Calculated properties

Q: What does PBE+D3(BJ) give for Br2Cu (space group #123)?
A: The formation energy from the elements is -0.19 eV/atom.
When Br2Cu (C2/m) is measured, the formation enthalpy is -32.6 kcal/mol.

Task: estimate the DFT (PBEsol) result for ScBi2AlO6 (space group R3).
Answer: electron effective mass 1.11 mₑ